Computed values

RPBE gives a single Ir adatom on Cu(100) (unreacted with the surface) (remark: the same calculation in r2SCAN+rVV10 missed its lab check) a −E<sub>ads</sub>, relative to the free atom (positive for stable adsorption) of 4.30 eV. r²SCAN+rVV10 predicts that a single Rh adatom on α-cristobalite SiO2(101) with 4.9 Cl per nm² (unreacted with the surface) (remark: this method missed its lab check; rests on an intact structure that is metastable against reacting with the surface) has a −E<sub>ads</sub>, relative to the free atom (positive for stable adsorption) of 1.44 eV.